Computed values

- ordered In<sub>0.5</sub>Al<sub>0.5</sub>P [R3m], v<sub>Al</sub><sup>0</sup> defect (site 2 of 4), 48-atom cell, chemical potentials of the pure elements: r2SCAN+D3(BJ)-ATM (remark: doubtful: it includes the strain energy of another functional's geometry) E<sub>f</sub> 5.37 eV
- HfZr<sub>2</sub>GeO<sub>8</sub> [Pm], v<sub>O</sub><sup>0</sup> defect (site 4 of 8), 24-atom cell, chemical potentials of the pure elements: GGA-PBEsol E<sub>f</sub> 3.55 eV